Task: estimate the r2SCAN with semicore states result for a Zn atom (bonded to 4 O at 1.90 to 2.07 Å) in amorphous phase of InGaZnO4 (3 K/ps quench) (quenched structure 4, no defects) (remark: such values missed their lab check; a learned potential made the glass).
Answer: ⁶⁷Zn C_Q -22.2 MHz